First-principles data

Task: estimate the r²SCAN result for a magnesium atom occupying an indium lattice site in orthorhombic ordered In0.25Ga0.75P in Amm2 (1 in 4).
Answer: calculated largest gap near EF 1.455 eV and calculated gap between the highest occupied and lowest unoccupied levels 0.000 eV